According to r2SCAN, YNiCu₁₁ (space group C2/m) has a unscreened plasma energy of free electrons of 5.09 eV, a least unscreened plasma energy over polarisations of 4.23 eV, a lowest plasmon of 8.11 eV, a plasmonic quality −ε1/ε2 at 633 nm of 0.66, a sunlight absorbed by an opaque piece of 28 % and a daylight through a 10 nm film of 27 %.